Computed values

PBEsol predicts that a (10-10) thin film of BiMg5 (about 8 Å thick ({11-20} on the underlying hexagonal axes), with Cd for the outermost Mg) has an avg. NN distance rNN of 2.958 Å, a thickness between the outermost atoms of 6.858 Å and a separation between a replacement atom and the closest atom in the rest of the thin film of 2.865 Å.
r2SCAN gives a Pt2LaGe(100) slab (Pnma) (3.8 Å film) an avg. NN distance rNN of 2.624 Å, a slab thickness between the outermost nuclei of 2.544 Å and a closest atom–atom distance of 2.535 Å.
HSE06 gives a HgCdBeTe3(010) slab (Cm) (10.9 Å film) an avg. NN distance rNN of 2.547 Å, a slab thickness between the outermost nuclei of 9.303 Å and a closest atom–atom distance of 2.368 Å.
r2SCAN gives a VMgN2(10-10) slab (R-3m) (5.8 Å film) an avg. NN distance rNN of 1.903 Å, a slab thickness between the outermost nuclei of 5.067 Å and a closest atom–atom distance of 1.634 Å.